| Compound | Symmetry | Case | Theory | Remark | Result |
|---|---|---|---|---|---|
| rhombohedral Cr1 F6 Sr1 | R-3m | - | DFT-r2SCAN | - | largest spin moment on one atom 2.028 μB |
| monoclinic ordered Mg0.5Zn0.5O | P2/m | neutral F_i center, 32 atoms/cell | DFT-HSE06 | - | calculated gap between filled and empty levels 0.000 eV |
| tetragonal Ga1 Sb2 Ti5 | I4/mcm | - | HISS | - | density of states within about 0.4 eV of the Fermi level 0.481 states/eV per atom |
| hexagonal Ag2 Nb1 | P6/mmm | - | SOGGA | - | volume 16 Å³ per atom |
| AgIn2AsSe2 | I-4m2 | (100) surface, 6.4 Å film | DFT-PBEsol | - | work function 4.7 eV |
| Y3Sc3RuBi2 | P31m | Pb substituting for Bi, 1 in 6 | DFT-PBEsol | doubtful: the average over energy may be far from the value at the Fermi level itself, and can even change the other way | density of states within about 0.4 eV of the Fermi level 0.941 states/eV per atom |
| Ag3AsSe4 | Pmn21 | (100) surface, 8.0 Å film | HLE17 | - | ionization potential 6.4 eV |
| Ta6VRu | I4/mmm | Mo substituting for V, 1 in 4 | DFT-r2SCAN | - | lattice constant a 4.536 Å; lattice constant c 13.10 Å; mean distance from the doped site to its 8 nearest neighbours 2.758 Å; change in volume per atom 0.352 % |
| tetragonal Ga1 Mg1 Pd5 | P4/mmm | - | rev-vdW-DF2 | - | density of states within about 0.4 eV of the Fermi level 0.733 states/eV per atom |
| monoclinic Al1 Br1 I2 | Cm | - | optPBE-vdW | - | calculated widest gap near the Fermi level 2.381 eV; calculated gap between filled and empty levels 2.381 eV |
| tetragonal V1 W8 | I4/mmm | (1 0 0)-oriented surface, 18.8 Å thick | DFT-HSE06 | doubtful: it includes the strain energy of another functional's geometry | surface energy 4.5 J/m² |
| CaY3 | - | (0001) film, about 11 Å thick ({0001} on the underlying hexagonal axes), with Mg for the outermost Ca | LDA+SOC | - | density of states within about 0.2 eV of the Fermi level 2.322 states/eV per atom |
| TiMo2 | Fd-3m | Mn substituting for Mo, 1 in 16 | DFT-PBEsol | - | substitution energy -0.3 eV |
| 1T-TiS2 | P-3m1 | Ca_Ti center, sublattice concentration 1/9 | rVV10 | - | density of states within about 0.4 eV of the Fermi level 0.307 states/eV per atom |
| tetragonal Ca1 Cu2 Zn2 | I4/mmm | neutral v_Cu center (6-fold site), 30 atoms/cell | r2SCAN+D3(BJ) | - | density of states within about 0.4 eV of the Fermi level 0.428 states/eV per atom |
| monoclinic Ge3 Te4 | C2/m | (0 1 0)-oriented surface, 9.9 Å thick | DFT-PBEsol | doubtful: the cells may differ in a second way, such as a distortion that only some of them made, so their differences needn't come from the stated change | surface energy 0.4 J/m² |
| Ga8P3As2Sb3 | P3m1 | Sn substituting for Ga (next to 1 P and 3 Sb), 1 in 24 | DFT-r2SCAN | - | lattice constant a 4.084 Å; lattice constant c 26.93 Å; mean distance from the doped site to its 4 nearest neighbours 2.687 Å; change in volume per atom 1.359 % |
| orthorhombic ordered YSc0.75In0.25N2 | Imm2 | - | DFT-r2SCAN | - | calculated widest gap near the Fermi level 0.698 eV; calculated gap between filled and empty levels 0.698 eV |
| Ge15C | P1 | neutral F interstitial, 32-atom cell, C-rich | DFT-PBEsol | - | defect formation energy -1.7 eV |
| tetragonal Ag1 Ge1 In1 O4 | I-4 | - | DFT-PBEsol | - | calculated gap between filled and empty levels 0.394 eV |
| Ca3InN3 | Cmcm | (001) surface, 12.5 Å film | DFT-HSE06 | - | electron affinity 2.9 eV |
| tetragonal Ag1 Mg1 Zr1 | P4/nmm | (1 0 0)-oriented surface, 11.5 Å thick | DFT-HSE06 | doubtful: it includes the strain energy of another functional's geometry | surface energy 1.4 J/m² |
| orthorhombic Cu1 O1 Sc3 | Cmcm | (1 1 0)-oriented surface, 6.3 Å thick | DFT-r2SCAN | - | surface energy 1.5 J/m² |
| triclinic LiC2HO2 | P-1 | (0 1 0)-oriented surface, 14.1 Å thick | r2SCAN+rVV10 | - | ionization potential 6.6 eV |
| Ti2Sn3SSe9 | P1 | Bi substituting for Se (site 6 of 9), 1 in 18 | N12 | doubtful: it includes the strain energy of another functional's geometry | substitution energy -0.3 eV |
| cubic Cu3N | - | W_Cu center, sublattice concentration 1/24 | PBEsol+SOC | doubtful: the moment doesn't fit the electron count, so bands are partly filled on this k-mesh | net spin moment of the cell 1.334 μB; largest spin moment on one atom 0.726 μB; largest orbital moment on one atom, in size 0.281 μB |
| hexagonal Ge1 Ni6 Pt1 | P-6m2 | neutral N_i center, pure-element reservoirs, 24-atom supercell | DFT-r2SCAN | - | defect formation energy 0.4 eV |
| monoclinic Cu1 In2 Sb2 | P21/c | (0 0 1)-oriented surface, 11.2 Å thick | DFT-HSE06 | - | calculated band gap 0.0 eV |
| cubic Cu5 Ti1 | F-43m | - | DFT-r2SCAN | - | lattice constant a 6.693 Å; density 8.099 g/cm³; mean distance to the nearest neighbour 2.498 Å; mean distance from Cu to its 6 nearest neighbours 2.448 Å |
| Al2BP2As | P3m1 | (11-20) surface, 9.2 Å film | DFT-HSE06 | - | calculated band gap 1.2 eV |
| orthorhombic Cd1 Pb1 Rb2 | Cmcm | neutral v_Pb center, 32 atoms/cell | DFT-HSE06 | doubtful | net spin moment of the cell 0.000 μB |
| cubic Br6 Cs2 Mo1 | Fm-3m | - | DFT-r2SCAN | - | density of states within about 0.4 eV of the Fermi level 0.430 states/eV per atom; spin polarisation near the Fermi level 99.87 %; largest spin moment on one atom 1.707 μB |